## Cd1 P1 Te3 (#148), 2D sheet, 2-layer-thick film
HSE06@PBE results
calculated lowest direct band-gap energy E_dir: 1.251 eV

## As2Se3 (C2/m), sheet, 3 layers
PBE+rVV10L results
calculated lowest direct band-gap energy E_dir: 0.717 eV
lab value: bulk As2Se3 (phase not stated): smallest direct gap = 2.2 eV (single crystal, optical absorption and photoconduction)